* interstitial hydrogen near the Si(001)/SiO₂ interface (model 2), 5.3 Å from interface 1 in a-SiO₂, bonded to 1 O for q = +1 and to 1 Si for q = -1: TASK (remark: one site in one model; its depth differs with its charge; the same calculation in HSE06 missed its lab check) transition level above valence band of Si (+1/-1) 0.58 eV